DFT results

| Crystal | System | Theory | Remark | Energy of reaction ΔE_r (reactants and products both separated) [eV] | ΔE (separated reactants → adsorbed products, before desorption) [eV] | Desorption energy of the gaseous byproduct [eV] |
|---|---|---|---|---|---|---|
| β-Si3N4(0001) with NH2 at 6.0 × 10¹⁴ cm⁻² and NH at 6.0 × 10¹⁴ cm⁻² | reaction N-SiH2I* + H → N-SiH2* + HI (ligand's removal by a hydrogen atom; following N-H* + SiH2I2 → N-SiH2I* + HI; the grafted Si is bonded to one NH of the surface), lateral cell size 1.50 nm² | HSE06-D3(BJ)//r2SCAN+rVV10 with a CCSD(T) cluster correction | not checked against measurements | 0.35 | 0.02 | 0.34 |